[PBEsol on r2SCAN+rVV10 geometries] unsupported 6-cation-layer slab model of the rutile (P42/mnm) GeO2 (110) surface, 2×1 lateral cell (36 Å²), no adsorbates, 1 substitutional Hf at Ge sites, dopants in the subsurface cation layer (remark: not checked against measurements): solution energy (taking up monoclinic HfO2 and giving off rutile GeO2) = 1.350 eV per Hf, change in vacuum-level offset upon doping (face nearer the dopants minus far face) = -0.06 eV